Simulation summary

COH adsorbed on Al/Cu-terminated η2-CuAl(001) (axes b < c < a) by rev-vdW-DF2 (remark: this method missed its lab check) -> formation energy w.r.t. CH4(g) + H2O(g) + H2(g) 2.56 eV
wurtzite zinc monoxide [P6_3mc], Al(Zn)–V(Zn) complex, charge -1, C1 symmetry, local vibrational mode: the 7th highest of 7 found about its light atoms, in a phonon gap by r2SCAN (remark: its lab check passed, but had no case like this; the defect has a further local mode, which wasn't calculated) -> mode frequency (harmonic) 311 cm⁻¹
aqueous-phase reaction SiH3-SiH3 + HF2⁻ (Si–Si cleavage, Si cluster model), with 4 extra explicit water molecules and 1 M etchant, via an associative route by LC-ωPBE-D3(BJ)/SMD//B3LYP-D4 (remark: this method missed its lab check; the change with temperature is unreliable) -> log10 of the Eyring rate constant per bond (s⁻¹) at 80 °C and 1 M etchant -4.8
the second transition state in the aqueous cleavage of the Si-P bond of Si(OH)3-PH2 (a cluster model of phosphorus-doped silicon) by OH⁻, 3 further explicit waters, etchant at 1 mol/L, associative path; at this point: Si-P breaks by ωB97M-V/SMD//B3LYP-D4 -> Wiberg index of the scissile Si–P bond to the leaving group 0.39, q_IAO(central Si) 1.79 e, leaving P atom charge (IAO) -0.57 e
amorphous indium gallium zinc oxide with an atomic ratio of In:Ga:Zn = 4:1:1, O atom (bonded to 3 In and 1 Zn; 3.87 Å from the defect) at interstitial H (charge -1; as H on metal; nearest metals In at 1.8 Å, In at 3.1 Å, In at 3.4 Å, In at 3.5 Å and In at 3.5 Å) by r2SCAN (remark: such values missed their lab check; a learned potential made the glass; usually not the lowest form at this charge; the sign means little, as η is near 1) -> ¹⁷O C_Q -1.80 MHz, quadrupole asymmetry parameter η 0.91
low-density a-InGaZnO4 (ρ = 5.53 g/cm³), mean spectrum of 8 random O atoms, sample 7, generated by quenching, no defect introduced, smeared by 1 eV, energy axis anchored to the peak position measured for ZnO by r2SCAN with half a core hole (remark: such values missed their lab check; a learned potential made the glass) -> O K-edge absorption onset at a cross section of 0.25 Mb 531.63 eV, spectral centroid E_c of the oxygen K-edge absorption in the range 528 to 548 eV 538.73 eV, O K-edge absorption peak energy (single peak) 534.6 eV
gas-phase protolysis transition state [RhCl(CO)2···CH3C(O)OH]‡ leading to Rh(CH3C(O)O)(CO)2 + HCl, on the S = 0 spin surface by ωB97X-D3(BJ) -> forming H–Cl bond length 1.33 Å, Mayer bond index for the forming H-Cl bond 0.83
hydroxylated α-Al2O3(0001) slab carrying 15.3 bridging OH groups per square nanometer of surface, C atom (in C2H5Ga; bonded to 3 H and C) of the adsorbed product of the step O-H* + O-GaEt2* → (O)2GaEt* + C2H6 (earlier: GaEt3 binds at O-H and loses Et as C2H6), adsorbed at an areal density of 0.73/nm² by PBEsol ΔSCF on r2SCAN+rVV10 geometries (remark: its lab check passed, but had no case like this; the product may have lower forms) -> C 1s binding energy (referenced to the vacuum level of the adsorbate-free surface, calibrated to one measured line) 289.46 eV
a single In adatom on Mg(0001) by transition-state theory on RPBE with r2SCAN+rVV10's prefactor (remark: the same calculation in r2SCAN+rVV10 missed its lab check on barriers; only a scale, as the barrier is under 3 kT) -> k_hop per path along the easiest direction (T = 25 °C) 5.8e+11 s⁻¹, k_hop per path along the easiest direction (T = 100 °C) 6.1e+11 s⁻¹, k_hop per path along the easiest direction (T = 250 °C) 6.5e+11 s⁻¹, k_hop per path along the easiest direction (T = 400 °C) 6.7e+11 s⁻¹
bimolecular gas-phase abstraction step GeH3 + AlF3 → GeH3F + AlF2 by transition-state theory with Eckart tunneling on r2SCAN-D4//ωB97X-D3(BJ) (remark: in ωB97M-V at 300 °C it's limited by the products' separation, so only an upper bound) -> common logarithm of the high-pressure limiting rate coefficient in cm³ molecule⁻¹ s⁻¹ at 100 °C -24.5, common logarithm of the high-pressure limiting rate coefficient in cm³ molecule⁻¹ s⁻¹ at 200 °C -21.2, common logarithm of the high-pressure limiting rate coefficient in cm³ molecule⁻¹ s⁻¹ at 300 °C -19.0, common logarithm of the high-pressure limiting rate coefficient in cm³ molecule⁻¹ s⁻¹ at 400 °C -17.5
bare GaN(10-10), surface N atom (bonded to N of the adsorbate; 3.0 Å above the adsorbate-free surface's top heavy atom) beside reacted NF3 (split into N2 (with N from the slab, on Ga) and 3 × F (on Ga)), coverage 1.01 per nm² by r2SCAN+rVV10 (remark: other products may be lower) -> bond length from surface N to adsorbate N 1.09 Å
monoclinic hafnium(IV) oxide [P2_1/c], Zr(Hf)–Cu(i) complex, charge +2, spin 1/2, about C1 symmetry, nucleus: Cu with 4 O at 1.90 to 1.91 Å and 2 Hf at 2.55 Å, part of the defect and with the most spin by DD-PBE0 on HSE06 geometries -> net spin within the atom's Voronoi cell 0.624 electrons
cubic iron monoaluminide [Pm-3m], tensile loading in the [111] direction, uniaxial stress state by r2SCAN (remark: a lower, probably false magnetic state was set aside; run without spin, though a magnetic state lies lower at the highest stress; past the first instability in r2SCAN) -> true stress at 17.5% tensile strain 30.4 GPa, true stress at 20% tensile strain 30.8 GPa, true stress at 22.5% tensile strain 31.3 GPa, true stress at 25% tensile strain 31.6 GPa, true stress at 27.5% tensile strain 31.6 GPa, true stress at 30% tensile strain 31.4 GPa
Si substituting for C close to the interface between SiO2 and 4H-SiC(1-100), in 4H-SiC, 2.1 Å from interface 2, site coordinated by 4 Si by HSE06 (remark: one site in one model; includes a wider rearrangement of the stack; its depth differs with its charge; this method missed its lab check) -> disproportionation energy U_eff for 2 D^q → D^(q+1) + D^(q−1), q = +2 1.28 eV, disproportionation energy U_eff for 2 D^q → D^(q+1) + D^(q−1), q = +1 -0.85 eV
α-cristobalite SiO2 (101) with silanol number α_OH = 4.9 nm⁻² (single silanols), surface O atom (bonded to H and Si, and to Zr of the adsorbate; level with the adsorbate-free surface's top heavy atom) beside reacted Zr(OiPr)4 (turned into C12H29O4Zr (with H from the slab, on O)), adsorbed at an areal density of 0.61/nm² by r2SCAN+rVV10 (remark: other products may be lower) -> length of the O–H bond 0.97 Å, length of the O–Si bond 1.65 Å, substrate–adsorbate bond distance d(O–Zr) 2.54 Å
hafnium zirconate [P2_1], Mn(Zr) defect, ordered alloy by DD-RSH-CAM (remark: less sure for a partly filled d or f shell; this method missed its lab check) -> (-/2-) double acceptor level above the valence band 2.86 eV, (-/2-) double acceptor level below the conduction band 3.86 eV
wurtzite AlN [P63mc], Zr on Al's site next to a vacancy of Al, charge 0, spin 1, about Cs symmetry by PBEsol on HSE06 geometries -> combined contribution of all aluminum atoms to the net spin magnetisation 0.04 electrons, combined contribution of all nitrogen atoms to the net spin magnetisation 1.95 electrons, combined contribution of all zirconium atoms to the net spin magnetisation 0.01 electrons
monoclinic Al7BN8 [Cm], Pd(Al) defect, at the 4b lattice site of an ordered alloy, with 4 nitrogen neighbours averaging 1.90 Å from the site, atoms exchanged with the pure elemental phases by rev-vdW-DF2 with HSE06 band edges (remark: not checked against measurements) -> defect formation energy at mid-gap 6.45 eV, equilibrium charge state for a mid-gap Fermi level 0.00 e
CH3C(O)CHCCH2 on the Al/Ru-terminated (110) surface of RuAl by rev-vdW-DF2 -> shortest C–Ru bond length between adsorbate and surface 2.07 Å, shortest O–Al bond length between adsorbate and surface 1.88 Å, shortest O–Ru bond length between adsorbate and surface 2.38 Å, longest C–C bond in the adsorbed species 1.49 Å, d(C–O) in the adsorbate 1.33 Å
reaction Al(N(CH3)2)3* → Al(N(CH3)2)2* + N(CH3)2* on Al/Ni-terminated NiAl(110) precovered with 1.2 iPr-amd per nm², 1.64 nm² cell, iPr-amd: N,N'-diisopropylacetamidinate by harmonic transition-state theory on r2SCAN+rVV10//rev-vdW-DF2 (remark: the same calculation in rev-vdW-DF2 missed its lab check on clean surfaces' barriers; may be too fast, as any rise to the separated fragments isn't counted) -> 200 °C forward rate constant, log10(k/s⁻¹) 4.3, 300 °C forward rate constant, log10(k/s⁻¹) 5.9, 400 °C forward rate constant, log10(k/s⁻¹) 7.0
hexagonal niobium diboride [P6/mmm], F(i) diffusion by r2SCAN+rVV10 on rescaled r2SCAN geometries (remark: not checked against measurements; the real crystal is probably full of vacancies, unlike this ideal one) -> migration barrier for 3D diffusion without ZPE correction 1.02 eV, migration energy E_m for three-dimensional diffusion including r2SCAN ZPE 1.00 eV
PtSSe stacked AbC BaC on a PtS2 layer, its S side down and Se side up (S-Pt-Se), bottom-up stacking notation, uppercase anions, strained into a commensurate 1×1 cell by HSE06-D3(BJ) on r2SCAN+rVV10 geometries (remark: not checked against measurements) -> electrostatic potential jump from the vacuum below to the vacuum above 656.4 mV
third transition state in the aqueous cleavage of the Si-Si bond of SiF-Si across the dimer of a nine-atom cage cut from Si(100) and capped with H (a cluster model of silicon) by water, 3 further explicit waters, in pure water, associative path; at this point: 2 H transfers by ωB97M-V/SMD//B3LYP-D4 -> q_IAO(central Si) 1.13 e, leaving Si atom charge (IAO) -0.23 e
transition state for diffusion of H into the N-terminated ε-TaN(10-11) surface, H coverage 1.2 atoms/nm², between the most stable surface site and the most stable subsurface site up to 2.15 Å deep by rev-vdW-DF2 -> largest host-lattice atomic displacement u_max 0.09 Å, elastic strain energy stored in the host lattice 0.13 eV
(110) surface of silicon with every outermost atom terminated by a single hydrogen atom, etch step (*Si)(*SiH)2SiF + HF(g) + H2O(g) → (*Si)(*SiH)SiF2 + *SiH2 + H2O(g) (HF breaking the Si-Si chain bond, with H2O as the proton's relay), cell area 1.25 nm² by r2SCAN+rVV10 -> d(Si–F) of the new bond in the product 1.62 Å, d(Si–H) of the new bond in the product 1.50 Å
O at an interstitial site in amorphous In-Ga oxide (In:Ga = 3:1 at. ratio), at a site where it rests at charge 0 as a peroxide ion, with O bonded to In at 2.16 Å, In at 2.25 Å, In at 2.45 Å, and O bonded to Ga at 2.01 Å, In at 2.10 Å, Fermi level at the conduction band minimum, against ½O2 by HSE06 (relaxed in HSE06) (remark: a learned potential made the glass; not checked against measurements, and a related check on crystals missed; one site in one model) -> E_form, charge state -2 -0.58 eV
layered hexagonal Al0.75Sc0.25N (layers constrained to be planar) co-doped with 4.17% Si on the cation sublattice and 4.17% C on the anion sublattice, unstressed, disorder represented by a single Al34Sc12Si2C2N46 quasirandom cell by HSE06 on r2SCAN+rVV10 geometries (remark: this method missed its lab check) -> calculated VBM–CBM gap (counting any defect levels) 2.9 eV
3C-gallium monophosphide, O(P)–Si(Ga) complex, charge -1, spin 1/2, about C1 symmetry, nucleus: Si with 1 O at 1.60 Å and 3 P at 2.26 to 2.36 Å, part of the defect, 3.74 Å from the atom with the most spin by HSE06 (remark: this charge is never the stable one; rough, as it's sensitive to the k-mesh; the isotropic part lacks core polarization) -> smallest-magnitude principal value of the ²⁹Si hyperfine tensor -3.91 MHz, middle principal silicon-29 HFC value by magnitude -4.21 MHz, ²⁹Si principal hyperfine coupling constant of largest magnitude -4.65 MHz
orthorhombic WPt2 [Immm] by LAK (remark: not checked against measurements) -> resistivity–mean free path product for transport along a, constant-λ approximation 5.13 ×10⁻¹⁶ Ω m², ρλ along the b axis at constant λ 11.2 ×10⁻¹⁶ Ω m², (ρ₀λ)_c, constant mean free path 20.7 ×10⁻¹⁶ Ω m², product of bulk resistivity and electron mean free path, averaged over current directions, with constant mean free path 9.02 ×10⁻¹⁶ Ω m²
TeO2 in the amorphous state, reaction Te-O + H2O → Te-OH + H-O of one molecule with one Te-O bond, mean value for 3 representative bonds by r2SCAN+rVV10 (remark: this method missed its lab check on reaction energies; a learned potential made the glass; many such bonds gave no path; at some sites the attacked bond doesn't fully break) -> E(product) − E(empty glass) − E(free molecule) 0.15 eV
Si2Cl6 adsorbed on Co/Si-terminated CoSi(100) precovered with 1.3 iPr-amd per nm², 1.56 nm² cell, iPr-amd: N,N'-diisopropylacetamidinate by RPBE//rev-vdW-DF2 (remark: the same calculation in rev-vdW-DF2 missed its lab check on clean surfaces) -> E_ad (negative = bound) 1.37 eV
β-gallium sesquioxide, Be(Ga)–F(O) complex, ground-state structure at each charge state q by DD-r2SCAN (remark: not checked against measurements) -> (+/0) donor level above the valence band 1.18 eV, linear pressure coefficient of ε(+1/0) − E_VBM -9 meV/GPa, pressure dependence of the (+1/0) level depth below E_C, d(E_C − E_T)/dP 54 meV/GPa